crystal & system & functional & remark & P 2p binding energy minus that of phosphorus substituting for aluminum in charge state +2 [eV] & P 2p BE shift due to initial-state effects, relative to the P-on-Al defect at q = +2 [eV] \\
\hline
2H-aluminum nitride & P$_\text{N}$, charge +4, atom: P with 2 N at 1.76 to 1.88 Å and 4 Al at 2.16 to 2.57 Å, part of the defect & r2SCAN ΔSCF & such values missed their lab check, which had only other elements; metastable, as the same atoms form a lower defect; an unsure alignment & -1.94 & -1.48 \\